Simulation summary

| formula | space group | functional | remark | result |
|---|---|---|---|---|
| CsSbF<sub>6</sub> | No. 166 | HSE06 | - | calculated smallest direct gap 7.74 eV; calculated band gap with SOC 7.74 eV; calculated E<sub>g</sub>^dir (with SOC) 7.74 eV |
| K<sub>2</sub>Rh<sub>2</sub>NpSe<sub>6</sub> | No. 12 | r2SCAN+rVV10 | - | m<sub>e</sub>* 2.20 m₀ |
| Zr<sub>6</sub>AuC<sub>4</sub> | No. 63 | r2SCAN | - | ε<sub>2</sub> at 3 eV excluding the intraband (Drude) term 11; ε<sub>2</sub> at 5 eV excluding the intraband (Drude) term 9.3 |
| InTa<sub>6</sub>Cl<sub>18</sub> | No. 148 | r2SCAN | - | 5s orbital population per In atom (occupied states) 0.8; occupied In 5s band centre relative to the VBM -8.46 eV; 5p orbital population per In atom (occupied states) 1.3; 5d orbital population per Ta atom (occupied states) 3.5; occupied Ta 5d band centre relative to the VBM -3.42 eV; 3p orbital population per Cl atom (occupied states) 5.3 |
| KHg<sub>2</sub>(SO<sub>3</sub>)Cl<sub>3</sub> | No. 36 | HSE06 | - | calculated E<sub>gap</sub> 3.92 eV |
| MnFe<sub>2</sub>(PO<sub>4</sub>)<sub>3</sub> | No. 15 | r2SCAN+U | - | m<sub>e</sub>* 17.00 m₀ |
| Mg<sub>2</sub>AuInS<sub>4</sub> | No. 121 | r2SCAN shifted to the HSE06 gap | - | long-wavelength refractive index 2.32; high-frequency dielectric constant 5.37; refractive index n (λ = 589 nm) 2.54; zero-frequency electronic birefringence Δn(0) 0.054; optical anisotropy Δn (589 nm) 0.130; direct absorption onset at α = 1 μm⁻¹ 2.19 eV |
| Ba2Zn2Al | C2/m | r2SCAN | - | free-carrier plasma frequency 2.53 eV; square root of the mean-square Fermi velocity 3.04 ×10⁵ m/s; ρ<sub>0</sub> × λ 27.0 ×10⁻¹⁶ Ω m²; lowest Drude plasma frequency 1.55 eV; maximum Drude plasma frequency 3.16 eV; resistivity × MFP along the best axis 16.9 ×10⁻¹⁶ Ω m² |
| C<sub>6</sub>H<sub>5</sub>IO | No. 19 | r2SCAN+rVV10 | - | electron effective mass along a 1.7 m₀; electron effective mass along the c axis 15 m₀; conduction-band effective mass along b 15 m₀ |
| Y<sub>3</sub>Mg<sub>3</sub>Ag<sub>2</sub>Zn | No. 189 | r2SCAN | metallic, and in good metals electrons carry most of the heat | K/G 2.48; longitudinal acoustic velocity 4.35 km s⁻¹; shear-wave speed c<sub>s</sub> 2.23 km s⁻¹; mean acoustic wave velocity 2.49 km s⁻¹; Debye temp. 260 K; minimal lattice thermal conductivity (k<sub>min</sub>) 0.60 W/m·K |
| Ni9CuGa2 | P4/mmm | r2SCAN | - | μ<sub>0M</sub> 0.35 T; spin polarization ratio at the Fermi level -58 % |
| TiAl3-type VPt<sub>3</sub> | - | r2SCAN | - | unscreened free-electron (Drude) plasma energy 4.58 eV; minimum principal-axis bare plasma energy ħω_p,min 3.98 eV; α<sub>s</sub> (opaque sample) 34 %; luminous transmittance T<sub>lum</sub> for a 10 nm thin film 11 %; spectral width of the indefinite-permittivity range 0.00 eV; mean imaginary part of the interband dielectric function from 800 to 2500 nm 57 |
| V<sub>3</sub>CoRu<sub>2</sub> | No. 65 | r2SCAN | - | maximum spin moment within an atomic sphere 1.67 μ_B |
| CsVI<sub>3</sub> | No. 194 | r2SCAN+U+rVV10 | - | bulk elastic modulus 16 GPa |
| Tl<sub>3</sub>HoSb<sub>2</sub>Se<sub>6</sub> | No. 12 | r2SCAN+rVV10 | - | effective mass of electrons at an angle of 7° to [10−1] 0.13 m₀; conduction-band effective mass along b 0.33 m₀; effective mass of electrons at an angle of 13° to [101] 0.38 m₀ |
| WGe2 | I4/mmm | r2SCAN | - | 5d orbital population per W atom (occupied states) 5.3; centre of gravity of the occupied W 5d states with respect to the Fermi energy -2.93 eV; 4s orbital population per Ge atom (occupied states) 1.3; centre of gravity of the occupied Ge 4s states with respect to the Fermi energy -9.25 eV; 4p orbital population per Ge atom (occupied states) 2.6; centre of gravity of the occupied Ge 4p states with respect to the Fermi energy -4.76 eV |